Calculated properties

The (100) surface of La2Rh2Pd (space group Immm) (6.9 Å film) was studied in r²SCAN, where its DOS within ~0.2 eV of EF equals 0.782 states/eV per atom.
The (010) surface of SrZnSn2 (space group P21/m) (13.5 Å film) was studied in r2SCAN+D3(BJ)-ATM, where its DOS within ~0.2 eV of EF equals 0.303 states/eV per atom.
Within GGA-PBEsol, the (11-20) surface of RhPd (space group P3m1) (6.8 Å film) (remark: doubtful) is found to have a DOS within ~0.2 eV of EF of 1.819 states/eV per atom.
The (10-10) surface of Ca2YGa6 (space group P6/mmm) (19.0 Å film) was studied in HSE12s, where its DOS within ~0.2 eV of EF equals 0.406 states/eV per atom.
Within GGA-PBEsol, a (010) slab of Ca2GaAl2 (space group C2/m, #12) (4.5 Å slab) is found to have a DOS within ~0.2 eV of EF of 0.576 states/eV per atom.
Within GAM, a (10-10) slab of ZrOsAs (space group P-62m, #189) (22.7 Å slab) is found to have a DOS within ~0.2 eV of EF of 0.552 states/eV per atom.
Hf2ZrTaSi2 (space group Fmm2, #42) was studied in OFR2, where its DOS within ~0.2 eV of EF equals 0.421 states/eV per atom.
The (001) surface of BaRhIn2 (space group Cmcm) (4.0 Å film) was studied in rMS-RPBEl, where its DOS within ~0.2 eV of EF equals 1.233 states/eV per atom.
The (100) surface of YAu2Ga2 (space group I4/mmm) (4.0 Å film) was studied in rMS-RPBEl, where its DOS within ~0.2 eV of EF equals 0.635 states/eV per atom.
Within HISS, a (101) slab of Fe4Rh5Cu (space group P4/mmm, #123) (11.7 Å slab) is found to have a DOS within ~0.2 eV of EF of 0.179 states/eV per atom, a spin polarisation of the electronic states near the Fermi level of -1.88 % and a largest local magnetic moment (spin contribution) of 3.736 Bohr magnetons.
A (001) slab of Hägg carbide (Fe5C2) (9.7 Å slab) was studied in GGA-PBEsol, where its DOS within ~0.2 eV of EF equals 0.925 states/eV per atom, its spin polarisation of the electronic states near the Fermi level equals -26.89 % and its largest local magnetic moment (spin contribution) equals 2.503 Bohr magnetons.
LaAuAs (space group P3m1, #156) was studied in HISS, where its DOS within ~0.2 eV of EF equals 0.479 states/eV per atom and its average electron speed at the Fermi level equals 4.712 10⁵ m/s.
Within optB88-vdW, a (100) slab of Ir8Ni3 (space group C2/m, #12) (8.1 Å slab) is found to have a DOS within ~0.2 eV of EF of 1.471 states/eV per atom.
A (100) slab of WCo2Pt (space group I-4m2, #119) (7.3 Å slab) was studied in r2SCAN+rVV10, where its DOS within ~0.2 eV of EF equals 0.737 states/eV per atom, its spin polarisation of the electronic states near the Fermi level equals -12.80 % and its largest local magnetic moment (spin contribution) equals 1.917 Bohr magnetons.
A (010) slab of NiCu5 (space group Amm2, #38) (3.8 Å slab) was studied in r²SCAN, where its DOS within ~0.2 eV of EF equals 0.414 states/eV per atom, its spin polarisation of the electronic states near the Fermi level equals -13.74 % and its largest local magnetic moment (spin contribution) equals 0.648 Bohr magnetons.
Sn4SbAs2 (space group I-42m, #121) was studied in r²SCAN, where its DOS within ~0.2 eV of EF equals 0.322 states/eV per atom.